DFT results

Crystal & Case & Functional & Remark & Result \\
\hline
(111)-oriented TiN with one NH on every N site of the next growth layer & surface N atom (bonded to H and 3 Ti, and to B of the adsorbate; donating an H bond to N; 0.4 Å above the adsorbate-free surface's top heavy atom) beside intact adsorbed BCl3, surface coverage 1.08 nm⁻² & RPBE ΔSCF on r2SCAN+rVV10 geometries & its lab check passed, but had no case like this; an idealized termination & BE(N 1s) relative to the Fermi edge with single-line experimental calibration 397.43 eV; XPS chemical shift of N 1s from the substrate component 0.22 eV \\
clean Cu(111) surface & N atom (bonded to 2 C and Ti; N-C 1.45 to 1.46 Å, N-Ti 1.91 Å) of intact adsorbed Ti(NMe2)4, surface coverage 0.67 nm⁻² & r2SCAN ΔSCF on r2SCAN+rVV10 geometries & its lab check passed, but had no case like this & BE(N 1s) relative to the Fermi edge with single-line experimental calibration 398.17 eV \\
hydroxylated m-HfO2(-111) slab with 2.3 singly coordinated and 2.3 bridge-bonded OH groups per nm² of surface & N atom (in C6H18N3Sn; bonded to 2 C and Sn, and to Hf of the surface; one of 2 alike) of the adsorbed product of the step O-H* + Sn(NMe2)4 → O-Sn(NMe2)3* + HNMe2, surface coverage 0.76 nm⁻² & HSE06 ΔSCF on r2SCAN+rVV10 geometries & its lab check passed, but had no case like this; the product may have lower forms & N 1s BE (vs. E_vac of the adsorbate-free surface, one-point calibration to experiment) 403.56 eV \\
bare anatase-phase TiO2 (101) substrate & N atom (bonded to H and 2 C; donating an H bond to O) of intact adsorbed pyrrole, surface coverage 0.86 nm⁻² & PBEsol ΔSCF on r2SCAN+rVV10 geometries & - & N 1s BE (vs. E_vac of the adsorbate-free surface, one-point calibration to experiment) 405.43 eV \\
pristine GaAs(110) & N atom (in C2H6N; bonded to 2 C, and to Ga of the surface) of the adsorbed product of the step Ti(NMe2)4 → Ti(NMe2)3* + NMe2*, surface coverage 0.74 nm⁻² & r2SCAN ΔSCF on r2SCAN+rVV10 geometries & its lab check passed, but had no case like this; the product may have lower forms & N 1s BE (vs. E_vac of the adsorbate-free surface, one-point calibration to experiment) 402.25 eV \\
bare β-Si3N4 (0001) surface & surface N atom (bonded to 2 Si, and to Zr of the adsorbate; 0.2 Å below the adsorbate-free surface's top heavy atom; one of 3 alike) beside intact adsorbed Zr(NEtMe)4, surface coverage 0.67 nm⁻² & r2SCAN ΔSCF on r2SCAN+rVV10 geometries & its lab check passed, but had no case like this; the surface is metastable, as it has a lower form; partly dissociated, with a bond stretched by over 18% & N 1s BE (vs. E_vac of the adsorbate-free surface, one-point calibration to experiment) 401.88 eV; XPS chemical shift of N 1s from the substrate component -0.76 eV; initial-state contribution to the N 1s core-level shift relative to the substrate peak -0.41 eV; core-hole screening contribution to the N 1s BE shift relative to the substrate signal -0.35 eV \\
structurally distorted (100)-oriented cubic TaN with a bare surface & N atom (bonded to N, and to 2 Ta of the surface) of intact adsorbed N2, surface coverage 0.65 nm⁻² & r2SCAN ΔSCF on r2SCAN+rVV10 geometries & its lab check passed, but had no case like this; the thin slab distorts; the surface is metastable, as it has a lower form; the slab is probably too thin, so it may be 0.4 eV off & BE(N 1s) relative to the Fermi edge with single-line experimental calibration 398.79 eV; XPS chemical shift of N 1s from the substrate component 0.37 eV; initial-state contribution to the N 1s core-level shift relative to the substrate peak 0.69 eV; core-hole screening contribution to the N 1s BE shift relative to the substrate signal -0.32 eV \\
clean Co(0001) surface & N atom (bonded to 2 H and C, and to Co of the surface) of intact adsorbed BuNH2, surface coverage 1.19 nm⁻² & PBEsol ΔSCF on r2SCAN+rVV10 geometries & its lab check passed, but had no case like this & BE(N 1s) relative to the Fermi edge with single-line experimental calibration 399.67 eV \\
amorphous SiO2 after drying, with 1.4 free OH/nm² and exposed, strained Si centers & N atom (bonded to 2 C and Sn; one of 2 alike) of intact adsorbed Sn(NMe2)4, surface coverage 0.69 nm⁻² & PBEsol ΔSCF on r2SCAN+rVV10 geometries & its lab check passed, but had no case like this; one small patch, and a learned potential made the glass; the surface is metastable, as it has a lower form & N 1s BE (vs. E_vac of the adsorbate-free surface, one-point calibration to experiment) 404.46 eV \\
clean (001) face of TiSi2 in the C54 structure & N atom (bonded to C and W, and to Ti of the surface) of intact adsorbed W(NtBu)2(NMe2)2, surface coverage 0.64 nm⁻² & r2SCAN ΔSCF on r2SCAN+rVV10 geometries & its lab check passed, but had no case like this; the thin slab distorts; the surface is metastable, as it has a lower form; partly dissociated, with a bond stretched by over 18%; a bond of the surface opens & BE(N 1s) relative to the Fermi edge with single-line experimental calibration 396.35 eV \\
bare AlN(10-10) & N atom (in C8H24N4Ta; bonded to 2 C and Ta; one of 2 alike) of reacted Ta(NMe2)5 (split into C8H24N4Ta (on Al and N) and C2H6N (on Al)), coverage 0.59 per nm² & HSE06 ΔSCF on r2SCAN+rVV10 geometries & its lab check passed, but had no case like this; other products may be lower & N 1s BE (vs. E_vac of the adsorbate-free surface, one-point calibration to experiment) 404.48 eV; XPS chemical shift of N 1s from the substrate component 3.36 eV \\
Si(100)-(2×1), with one NH2 and one H on each dimer, and every NH2 on the same side of the row & surface N atom (bonded to 2 H and Si, and to Si of the adsorbate; donating an H bond to N; 0.1 Å below the adsorbate-free surface's top heavy atom) beside intact adsorbed Si2Cl6, coverage 0.85 per nm² & PBEsol ΔSCF on r2SCAN+rVV10 geometries & its lab check passed, but had no case like this & N 1s BE (vs. E_vac of the adsorbate-free surface, one-point calibration to experiment) 403.70 eV \\
amorphous SiO2 between TiN(001) electrodes with 1.7 more O per nm² & N atom (bonded to 5 Ti at 2.04 to 2.22 Å; 3.7 Å from the defect's centre; in the electrode's outer plane) at La on Si's site (2.9 Å into the amorphous SiO2 from the electrode's outer plane) in a stack & LAK ΔSCF on r2SCAN geometries & atoms' shifts narrowly missed their lab check; one small model of the interface; atoms move off their sites & N 1s XPS peak position in binding energy (EF = 0, calibrated to one measured peak) 396.57 eV; N 1s BE shift vs. the mean BE inside the defect-free electrode -0.60 eV \\
hydroxylated α-Al2O3(0001), with 15.3 bridging OH per nm² & N atom (in C12H29N3Ta; bonded to 2 C and Ta; one of 2 alike) of the adsorbed product of the step O-H* + Ta(NtBu)(NEt2)3 → O-Ta(NtBu)(NEt2)2* + HNEt2, coverage 0.73 per nm² & HSE06 ΔSCF on r2SCAN+rVV10 geometries & its lab check passed, but had no case like this; the product may have lower forms & N 1s BE (vs. E_vac of the adsorbate-free surface, one-point calibration to experiment) 401.42 eV \\
pristine GaN(10-10) & N atom (bonded to 2 C and Ti, and to Ga of the surface; one of 2 alike) of intact adsorbed Ti(NMe2)4, surface coverage 1.01 nm⁻² & r2SCAN ΔSCF on r2SCAN+rVV10 geometries & its lab check passed, but had no case like this; partly dissociated, with a bond stretched by over 18% & N 1s BE (vs. E_vac of the adsorbate-free surface, one-point calibration to experiment) 403.54 eV; XPS chemical shift of N 1s from the substrate component 1.75 eV; initial-state contribution to the N 1s core-level shift relative to the substrate peak 0.91 eV; core-hole screening contribution to the N 1s BE shift relative to the substrate signal 0.84 eV \\
clean Ta(110) surface & N atom (in C4H12NSi; bonded to 2 C and Si, and to Ta of the surface) of reacted SiMe2(NMe2)2 (split into C4H12NSi (on Ta), C2H5N (on Ta) and H (on Ta)), surface coverage 0.81 nm⁻² & r2SCAN ΔSCF on r2SCAN+rVV10 geometries & its lab check passed, but had no case like this; other products may be lower & BE(N 1s) relative to the Fermi edge with single-line experimental calibration 399.08 eV \\
hydroxylated wz-ZnO(0001) (5.6 μ-OH nm⁻²) & N atom (bonded to 3 Si, and to Zn of the surface) of intact adsorbed trisilylamine, surface coverage 0.92 nm⁻² & HSE06 ΔSCF on r2SCAN+rVV10 geometries & its lab check passed, but had no case like this; the slab has an unscreened polarization field; the slab's own field lowers the top's lines by roughly 0.2 eV against the substrate's; at best metastable, as a reacted form is lower; a bond of the surface opens & N 1s BE (vs. E_vac of the adsorbate-free surface, one-point calibration to experiment) 401.12 eV \\
bare β-Ga2O3 (010) surface & N atom (bonded to O of the surface) of reacted NF3 (split into NO (with O from the slab, with no bond to the surface) and 3 × F (on Ga)), surface coverage 0.73 nm⁻² & PBEsol ΔSCF on r2SCAN+rVV10 geometries & its lab check passed, but had no case like this; the surface is metastable, as it has a lower form; other products may be lower; less sure, as electrons probably drifted into a level that the hole pulls down; functionals disagree widely & N 1s BE (vs. E_vac of the adsorbate-free surface, one-point calibration to experiment) 409.12 eV \\
clean W(110) surface & N atom (bonded to 2 C and Si, and to W of the surface; one of 3 alike) of intact adsorbed SiH(NMe2)3, surface coverage 0.88 nm⁻² & r2SCAN ΔSCF on r2SCAN+rVV10 geometries & its lab check passed, but had no case like this; at best metastable, as a reacted form is lower & BE(N 1s) relative to the Fermi edge with single-line experimental calibration 399.27 eV \\
dimer-reconstructed Si0.5Ge0.5(100) bearing OH on Si and H on Ge in all dimers, in an alternating left-right pattern along the row & N atom (in C8H25N4Zr; bonded to H, 2 C and Zr) of reacted Zr(NMe2)4 (turned into C8H25N4Zr (with H from the slab, on O)), surface coverage 0.82 nm⁻² & r2SCAN ΔSCF on r2SCAN+rVV10 geometries & its lab check passed, but had no case like this; one random arrangement of the alloy; other products may be lower & N 1s BE (vs. E_vac of the adsorbate-free surface, one-point calibration to experiment) 404.31 eV \\
bare InP(110) & N atom (bonded to 2 C and Hf; one of 2 alike) of intact adsorbed HfCp(NMe2)3, coverage 0.68 per nm² & PBEsol ΔSCF on r2SCAN+rVV10 geometries & its lab check passed, but had no case like this & N 1s BE (vs. E_vac of the adsorbate-free surface, one-point calibration to experiment) 403.49 eV \\
pristine MgO(100) & N atom (bonded to 2 C and Zr) of intact adsorbed Zr(NMe2)4, surface coverage 0.71 nm⁻² & r2SCAN ΔSCF on r2SCAN+rVV10 geometries & its lab check passed, but had no case like this & N 1s BE (vs. E_vac of the adsorbate-free surface, one-point calibration to experiment) 401.90 eV \\
Ru(0001), with a quarter layer of O in hcp hollows (2×2) & N atom (bonded to 2 C and Si) of intact adsorbed SiH2(NEt2)2, coverage 0.57 per nm² & RPBE ΔSCF on r2SCAN+rVV10 geometries & its lab check passed, but had no case like this; partly dissociated, with a bond stretched by over 18%; at best metastable, as a reacted form is lower; a bond of the surface opens & BE(N 1s) relative to the Fermi edge with single-line experimental calibration 398.14 eV \\
bare Al(111) & N atom (in H3N2; bonded to H and N, and to 2 Al of the surface) of the adsorbed product of the step N2H4 → NHNH2* + H* (N2H4 dissociates at a bond to H), coverage 0.91 per nm² & PBEsol ΔSCF on r2SCAN+rVV10 geometries & its lab check passed, but had no case like this; the product may have lower forms & BE(N 1s) relative to the Fermi edge with single-line experimental calibration 400.00 eV \\
SiO2 film on (11-20)-oriented 4H-SiC & added N atom (bonded to 4 Si at 1.76 to 1.96 Å; 2.3 Å into the 4H-SiC from the interface) at N on C's site with added H (charge +2; 0.5 Å into the 4H-SiC from the interface) in a stack & r2SCAN ΔSCF on HSE06 geometries & atoms' shifts narrowly missed their lab check; one small model of the interface & N 1s core-electron binding energy (CEBE) from the 4H-SiC VBM, with one-line calibration to experiment 399.00 eV \\
amorphous Ta2O5 layer between (001)-oriented TiN electrodes with an additional 5.2 oxygen atoms per square nanometre & N atom (bonded to 4 Ti at 1.95 to 2.04 Å; 2.8 Å from the defect's centre; in the electrode's outer plane) at interstitial O (1.8 Å into the amorphous Ta2O5 from the electrode's outer plane) in a stack & r2SCAN ΔSCF & atoms' shifts narrowly missed their lab check; one small model of the interface; includes a wider rearrangement of the stack; atoms move off their sites & N 1s XPS peak position in binding energy (EF = 0, calibrated to one measured peak) 395.88 eV; N 1s BE shift vs. the mean BE inside the defect-free electrode -1.38 eV \\
clean Ir(111) surface & N atom (in a molecule with no bond to the surface; bonded to H and 2 Si) of intact adsorbed SiMe3(NHSiMe3), surface coverage 0.98 nm⁻² & PBEsol ΔSCF on r2SCAN+rVV10 geometries & its lab check passed, but had no case like this; at best metastable, as a reacted form is lower & BE(N 1s) relative to the Fermi edge with single-line experimental calibration 396.76 eV \\
TiN(111)/orthorhombic Hf0.5Zr0.5O2/TiN(111) stack with 5.6 additional O atoms per nm² & N atom (bonded to 5 Ti at 2.05 to 2.16 Å and 1 La at 2.42 Å; bonded to the added La; 1.1 Å into the electrode from the electrode's outer plane that the polarization points towards) at La on Ti's site (0.3 Å outside the electrode's outer plane that the polarization points towards) in a stack & r2SCAN ΔSCF & atoms' shifts narrowly missed their lab check; one small model of the interface; the oxide has a head-to-head domain wall & N 1s XPS peak position in binding energy (EF = 0, calibrated to one measured peak) 397.13 eV; N 1s BE shift vs. the mean BE inside the defect-free electrode 0.15 eV \\
bare Ge(100) slab with p(2×2) dimer buckling & N atom (bonded to 2 C and Ti; one of 2 alike) of intact adsorbed Ti(NMe2)4, surface coverage 0.78 nm⁻² & r2SCAN ΔSCF on r2SCAN+rVV10 geometries & its lab check passed, but had no case like this; less sure, as electrons probably drifted into a level that the hole pulls down & N 1s BE (vs. E_vac of the adsorbate-free surface, one-point calibration to experiment) 402.96 eV \\
bixbyite In2O3 exposing an adsorbate-free (111) plane & N atom (bonded to 2 H and C, and to In of the surface; donating an H bond to O) of intact adsorbed aniline, surface coverage 0.56 nm⁻² & PBEsol ΔSCF on r2SCAN+rVV10 geometries & - & N 1s BE (vs. E_vac of the adsorbate-free surface, one-point calibration to experiment) 405.39 eV \\
amorphous Al2O3 on amorphous In3GaZn2O8 & added N atom (bonded to 1 O at 1.54 Å and 3 Al at 1.87 to 2.01 Å; 5.2 Å into the amorphous Al2O3 from the interface) at an O vacancy with added N (charge +1; 5.2 Å into the amorphous Al2O3 from the interface) in a stack & HSE06 ΔSCF & atoms' shifts narrowly missed their lab check; one small model of the interface; includes a wider rearrangement of the stack & core-level N 1s binding energy (on a scale that puts the mean O 1s line of the amorphous Al2O3 at 531 eV, calibrated to one measured line of each element) 399.00 eV \\
amorphous HfO2 layer between (001)-oriented TaN electrodes with an additional 4.8 oxygen atoms per square nanometre & N atom (bonded to 4 Ta at 2.02 to 2.15 Å; 2.7 Å from the defect's centre; 0.4 Å into the electrode from the electrode's outer plane) at interstitial N (1.6 Å into the amorphous HfO2 from the electrode's outer plane) in a stack & r2SCAN ΔSCF & atoms' shifts narrowly missed their lab check; one small model of the interface; the stack has a lower, rebuilt form; includes a wider rearrangement of the stack & N 1s XPS peak position in binding energy (EF = 0, calibrated to one measured peak) 396.44 eV; N 1s BE shift vs. the mean BE inside the defect-free electrode -1.59 eV \\